Computed values

We ran PBE0-D3(BJ) on gaseous CdBr2 and found that its d_Cd-Br (central atom-ligand bond) is 2.394 Å, its IAO partial charge of the central Cd atom is 1.25 e and its net Bader charge on the Cd center is 0.95 e.